Within HSE, S on O's site next to Zr on Si's site in α-quartz SiO2 in P3221 (in its lowest form at each charge) (remark: not checked against measurements) is found to have a relaxation volume at charge +1, Fermi level at the top of the valence band of 23.6 Å3 and a relaxation volume in charge state +1 with the Fermi level at the conduction band minimum of 40.4 Å3. An ordered monolayer of the carboxylic acid C12H25NO2 (R-COOH → RCOO* + ½ H2, R = 11-aminoundecyl) on Au(111) (clean surface) was studied in r²SCAN+rVV10 on rev-vdW-DF2 geometries (remark: this kind of calculation missed its lab check; without the herringbone reconstruction), where its SAM packing density with the lowest energy per adsorbate (3.92 vs 4.58 vs 5.49) equals 5.49 molecules/nm². Within ωB97M-V/SMD//B3LYP-D4, the aqueous cleavage of the Si-N bond of Si(NH2)2(OH)-N(SiH3)2 (a cluster model of silicon nitride) by two HF (3 further explicit waters, etchant at 1 mol/L, its parts already together, associative path) (remark: this method missed its lab check) is found to have an electronic energy of INT3 (adduct) relative to the separated reactants of -202.3 kJ/mol, an electronic energy of TS4 relative to separated reactants, 2 H transfers of -119.2 kJ/mol, an E_rel of intermediate 4 (adduct, electronic energy, zero at isolated reactants) of -125.8 kJ/mol, a hydrogen-transfer TS5 electronic energy relative to separated reactants of -115.9 kJ/mol, an electronic energy ΔE of intermediate 5 (adduct) with respect to the free reactants of -134.4 kJ/mol and a ΔE(TS6) relative to separated reactants, Si-N bond cleavage of -127.2 kJ/mol. Within ωB97X-D3(BJ), gaseous TiH(iPr)3 (name: hydridotriisopropyltitanium) is found to have a Hirshfeld charge q(Ti) of 0.44 e, a Hirshfeld charge on the terminal H atom bonded to the central Ti of -0.19 e, a least positive Hirshfeld charge on one isopropyl ligand of -0.09 e and a most positive Hirshfeld charge on one isopropyl ligand of -0.07 e. Pd on C's site in HfC in Fm-3m (rich limits set by the pure elements or spontaneous vacancies, ignoring other compounds) was studied in RPBE on r²SCAN geometries (remark: not checked against measurements), where its dissolution energy of Pd from bulk Pd (Hf-rich) equals 2.76 eV and its dissolution energy of Pd from bulk Pd (C-rich) equals 3.88 eV. Within ωB97M-V/SMD//B3LYP-D4, the oxidation of the Si-Si bond in the Si(OH)3-Si(SiH3)(GeH3)2 cluster (a model for SiGe) by the HO2⁻ anion in aqueous medium (3 additional explicit water molecules, 1 M etchant, stepwise oxidation) (remark: this method missed its lab check) is found to have a ΔG of the reactant complex vs. separated reactants (25 °C) of -18.6 kJ/mol, a free energy of TS1 (Si–O formation with H transfer) relative to the isolated reactants at 25 °C of 16.0 kJ/mol, a G_rel of the intermediate (adduct, 25 °C, separated reactants as reference) of -8.4 kJ/mol, a Gibbs free energy of TS2 (Si–O formation, Si–Si and O–O cleavage, H transfer) relative to the separated reactants at 25 °C of 16.4 kJ/mol and a free energy of the product complex with respect to the isolated reactants at 25 °C of -527.4 kJ/mol. an Mo atom inserted into amorphous Zn2SiO4 (most stable site in each amorphous cell, cell-averaged) was studied in r²SCAN (remark: not checked against measurements; a learned potential made the glass), where its (4+/3+) transition level above the valence band equals 0.81 eV. Within r²SCAN+rVV10, the reaction N2H4(g) → N2H3* + H* (dissociative adsorption; N2H3 goes to the Ga atom and H to the N atom) at two top atoms that face each other across a trough (bare Ga and bare N) on clean GaN(10-10) (1.32 nm² cell) is found to have a length of the newly formed N-Ga bond in the product of 1.97 angstrom and a length of the newly formed H-N bond in the product of 1.02 angstrom. Within ωB97M-V//ωB97X-D3(BJ), the gas-phase dissociation Hf(CF3)(NMe2)3⁻ → Hf(NMe2)3⁻ + CF3 (remark: not checked against measurements; the ion is at best metastable; a dipole-bound anion wouldn't show in this basis) is found to have a 0 K dissociation energy of 3.60 eV. An O atom (bonded to 2 In and 1 Zn; 2.85 Å from the defect) at an O vacancy (charge +2; the missing O was bonded to 4 In; nearest metals In at 2.0 Å, In at 2.5 Å, In at 2.9 Å, In at 3.0 Å and Zn at 3.2 Å) in amorphous ternary oxide containing indium and zinc in a mole ratio of 5 to 1 was studied in r²SCAN (remark: not checked against measurements; a learned potential made the glass; includes a lasting rearrangement of the glass; without the cell's charged background, about 0.2 eV higher per unit of positive charge; with the core hole its sign may differ), where its initial-state ΔBE(O 1s) vs. the O mean in the defect-free film equals 0.45 eV and its ΔEB(O 1s, initial state) with respect to the same site in the defect-free cell equals 0.23 eV. An O atom (bonded to 1 In and 3 Zn; 2.59 Å from the defect) at interstitial H (charge -1; as a hydroxyl; nearest metals Zn at 2.4 Å, In at 2.4 Å, Zn at 2.4 Å, In at 2.5 Å and Zn at 2.9 Å) in amorphous In-Ga-Zn oxide (In:Ga:Zn = 5:1:6) was studied in LAK on r²SCAN geometries (remark: such values missed their lab check; a learned potential made the glass; the structure isn't a minimum in HSE06; it may ionize in a larger cell; metals trap two of the electrons, and in HSE06 such forms are almost never as stable as charge +1), where its C_Q(¹⁷O) equals -1.55 MHz. An O vacancy adjacent to a Si dopant on an Al site (V_O–Si_Al) in theta-Al2O3 (charge 0, spin 1/2, on the Al site with 4 O at a mean 1.77 Å and the O site with 3 Al at a mean 1.79 Å, about C1 symmetry, nucleus: O with 1 Si at 1.70 Å and 2 Al at 1.88 to 1.94 Å, 4.27 Å from the atom with the most spin) was studied in DD-PBE0 on HSE06 geometries (remark: the sign means little, as η is near 1), where its CQ(¹⁷O) equals -3.33 MHz. Within r²SCAN+rVV10, diamond(111), with one H on each top C atom, after replacing 18.3 H per nm² by F (0.88 nm² supercell) (remark: from a provisional projection) is found to have an arithmetic mean of the F-C ICOHP over added F atoms bonded to 1 C of -12.48 eV and an ICOBI_avg (F–C) for added F with 1 F–C bonds of 0.91. Within LAK on r²SCAN geometries, substitutionally Nb-doped MgZnO2 (Pmc21), Nb_Mg on 3.12% of the Mg sites, 6.6×10²⁰ cm⁻³ (ordered alloy, periodically repeated neutral dopants, lattice constants fixed at the undoped r2SCAN values, no SOC) (remark: the same calculation in HSE06 missed its lab check) is found to have a calculated ΔEg (undoped host, same electron density, jellium background) of -0.004 eV, an increase in the optical gap ΔEg,opt (undoped host, equal electron density in jellium) of 0.742 eV, an electron optical mass in the jellium-doped pure host at equal carrier density of 0.440 m_e and an unscreened plasma energy Ep of the undoped host with an equal conduction-electron density on a uniform positive background of 1.44 eV. An O atom (bonded to P, and to Ti of the surface) of intact adsorbed BuPO3H2 on anatase TiO2(001) hydroxylated to 4.7 terminal OH groups/nm² (adsorption density 0.78 nm⁻²) was studied in r²SCAN on r²SCAN+rVV10 geometries (remark: the real surface's full reconstruction is left out), where its net Bader charge of the oxygen atom in the ground state equals -1.44 e, its O Bader charge (core-hole state, incl. hole charge) equals -0.84 e and its ΔN_Bader of the adsorbate (core-hole state minus ground state, overestimates charge transfer) equals 0.23. Within HISS, V_O+N near the a-Al2O3/ZnO(11-20) interface (0.5 Å into the a-Al2O3 from interface 1) (remark: one site in one model; a lower structure may be missing; the defect moves or rebonds away from this site; includes a wider rearrangement of the stack; not checked against measurements) is found to have a binding energy with respect to free atomic nitrogen (positive if favorable) for a Fermi level at the ZnO valence band edge of 4.05 eV. Within B3LYP-D4/C-PCM with no outer waters, [Cu(C6H8N3O2)(H2O)4]+ in water (octahedral, doublet, ligand bound by 1 amine N and 1 ring N, protonated at ring N; ligand, in any protonation state: L-histidinate) is found to have a largest harmonic vibrational wave number ν̃ of 3843 cm^-1. the reaction Si3H8* → SiH3SiH2* + SiH3* on Ni/Si-terminated NiSi(111) precovered with 1.9 (Cp) per nm² (supercell area of 1.54 nm²) was studied in harmonic transition-state theory on rev-vdW-DF2 (remark: this method missed its lab check on clean surfaces' barriers), where its log10 k_fwd (s⁻¹) at 200 °C equals 3.8, its log10 k_fwd (s⁻¹) at 300 °C equals 5.0, its log10 k_fwd (s⁻¹) at 400 °C equals 5.9, its log10 of the backward rate constant in site⁻¹ s⁻¹ at 300 °C and unit coverages equals -7.9 and its log10 of the reactive sticking coefficient at 300 °C, neglecting site blocking by the layer equals -6.8. Within r²SCAN+rVV10//rev-vdW-DF2, the reaction Al(C2H5)3* → Al(C2H5)2* + C2H5* on Al/Rh-terminated RhAl(110) precovered with 5.9 Cl per nm² (1.01 nm² cell) (remark: the same calculation in rev-vdW-DF2 missed its lab check on clean surfaces' barriers; the saddle has no imaginary mode on a rigid slab; the layer rearranges into a higher form than its reference, and a lower one may exist; it binds differently on the clean surface) is found to have a transition-state destabilization relative to the clean surface, both energies referenced to the gas (positive = less stable) of 1.09 eV. Within PBEsol on r²SCAN geometries, a Sb interstitial (Sb_i) in orthorhombic ZrSi2 in Cmcm (remark: not checked against measurements; it pushes an atom of Si off its site) is found to have a dissolution energy of Sb, referenced to bulk Sb of 4.04 eV. c-SrTiO3:H (Pm-3m) with H_O on 2.08% of O sites, 1.0×10²¹ cm⁻³ (periodically repeated neutral dopants, lattice constants fixed at the undoped r2SCAN values) was studied in r²SCAN (remark: not checked against measurements), where its Δ_SOC(EF − EC) for the undoped host with rigid bands at the same electron concentration n equals 0.010 eV. V_Ge near the Al2O3/Ge(001) interface (0.6 Å into the Ge from interface 1, the upper (001) face of Ge against Al2O3, at a site bonded to 2 Ge + 2 O) was studied in r²SCAN (remark: one site in one model; one charge is only metastable; the defect moves or rebonds away from this site; includes a wider rearrangement of the stack; its rebonding leaves an atom further out short of a bond; not converged with the cell's size; the same calculation in HSE06 missed its lab check), where its (-2/-3) charge transition level above the Ge VBM equals 0.57 eV and its (-2/-4) charge transition level above the Ge VBM equals 0.35 eV. Within r²SCAN+rVV10, the reaction In-O + HBr → In-Br + H-O of one molecule with one In-O bond in vitreous InGaZnO4 (for a single typical 2.19 Å bond, target In 6-fold coordinated by O, leaving O 4-fold by In at 108°, 112° and 139° to the bond) (remark: this method missed its lab check on reaction energies; a learned potential made the glass; other bonds change too; the search is unsure in glasses with a metal; the molecule falls apart with no barrier; the attacked bond doesn't fully break) is found to have an overall reaction energy from the free gas molecule and guest-free glass to the product (negative if downhill) of 1.91 eV. the reaction Pt(CH3)3Cp(g) + 23 H2O2(g) → Pt(s) + 8 CO2(g) + 30 H2O(g) was studied in optB88-vdW//rev-vdW-DF2 (remark: this method missed its lab check, putting depositions too far uphill), where its electronic contribution to the reaction energy equals -72.42 eV, its reaction Gibbs energy at 200 °C with all gaseous species at partial pressures of 1 bar equals -81.62 eV, its reaction Gibbs energy at 300 °C with all gaseous species at partial pressures of 1 bar equals -83.45 eV and its reaction Gibbs energy at 400 °C with all gaseous species at partial pressures of 1 bar equals -85.23 eV.